Computed values

second intermediate in the aqueous oxidation of the Si-Si bond of Si(AsH2)(SiH3)(OH)-SiH3 (a cluster model of silicon with arsenic) by H2O2, 3 further explicit waters, etchant at 1 mol/L, multistep oxidation; at this point: adduct / B3LYP-D4/C-PCM / d(Si–Si) for the bond to the leaving group 2.355 angstrom
intermediate in the aqueous cleavage of the Si-Si bond of SiF-Si at a corner of a ten-atom cage cut from silicon and capped with H, as on a (111) face (a cluster model of silicon) by OH⁻ with N(CH3)4⁺, 3 further explicit waters, etchant at 1 mol/L, its parts already together, associative path; at this point: adduct / B3LYP-D4/C-PCM / d(Si–Si) for the bond to the leaving group 2.360 angstrom / new Si–O bond length 1.719 angstrom / angle between the newly bound group and the leaving group at the reaction center 119 deg
first transition state for oxidising the Si-Si bond of the cluster SiF3-SiH(SiH3)2 (modelling silicon) with H2O2 in water, 3 further explicit waters, etchant at 1 mol/L, multistep oxidation; at this point: Si-O forms and H transfer / B3LYP-D4/C-PCM / d(Si–Si) for the bond to the leaving group 2.340 angstrom / magnitude of the unstable-mode frequency 387 cm-1 / d(Si–O) of the forming bond 1.968 angstrom / angle between the incoming and leaving groups at the reaction center 89 deg
fourth transition state in the aqueous cleavage of the Si-Si bond of SiF3-Si(GeH3)3 (a cluster model of SiGe) by OH⁻, 3 further explicit waters, etchant at 1 mol/L, associative path; at this point: H transfer / B3LYP-D4/C-PCM / d(Si–Si) for the bond to the leaving group 4.097 angstrom / magnitude of the unstable-mode frequency 757 cm-1
second transition state in the aqueous oxidation of the Si-Si bond of Si(OH)2-Si on an edge of a ten-atom cage cut from silicon and capped with H, as on a (100) face (a cluster model of silicon) by H2O2 with NH3, 3 further explicit waters, etchant at 1 mol/L, its parts already together, multistep oxidation; at this point: Si-O forms, Si-Si breaks, O-O breaks and H transfer / B3LYP-D4/C-PCM / d(Si–Si) for the bond to the leaving group 2.513 angstrom / magnitude of the unstable-mode frequency 409 cm-1
silyl-transfer reaction SiBr4 + Si2Cl6 → SiBr3SiCl3 + SiBrCl3 in the gas phase / ωB97X-D3(BJ) / Si-Si distance (new bond in the first product) 2.30 Å / Si-Si Mayer bond order (new bond in the first product) 0.90 / Hirshfeld charge of the reaction-site Si atom in the first product 0.18 e / Si-Br distance (new bond, second product) 2.18 angstrom / MBO(Si–Br) for the new bond in the second product 1.25 / q(Si) (Hirshfeld, second product) 0.32 e
the fourth intermediate in the aqueous cleavage of the Si-Si bond of SiF3-Si(SiH3)(GeH3)2 (a cluster model of SiGe) by HF2⁻, 3 further explicit waters, etchant at 1 mol/L, associative path; at this point: with the bond broken and a new group on the center / B3LYP-D4/C-PCM / d(Si–Si) for the bond to the leaving group 4.509 angstrom / new Si–O bond length 1.893 angstrom / angle between the newly bound group and the leaving group at the reaction center 38 deg
second intermediate in the aqueous cleavage of the Si-Si bond of Si(OH)3-Si(SiH3)3 (a cluster model of silicon) by F⁻, 3 further explicit waters, etchant at 1 mol/L, associative path; at this point: with the bond broken and a new group on the center / B3LYP-D4/C-PCM / d(Si–Si) for the bond to the leaving group 4.118 angstrom / new Si–F bond length 1.611 angstrom / angle between the newly bound group and the leaving group at the reaction center 93 deg